Calculations on rhombohedral Mg5SiP2 (R-3m) with r2SCAN meta-GGA yield a total magnetic moment per atom of 0.0 μ_B/atom.
With r2SCAN meta-GGA, we obtain for trigonal Nb4V3Mn11 (P-3m1) a total magnetic moment per atom of 1.0 μ_B/atom.
With HSE06 hybrid DFT, we obtain for rhombohedral Ba2SrCaV2W2O12 (R-3) a total magnetic moment per atom of 0.0 μ_B/atom.
With r2SCAN meta-GGA, we obtain for orthorhombic Mn3B4 (Immm) a total magnetic moment per atom of 1.0 μ_B/atom.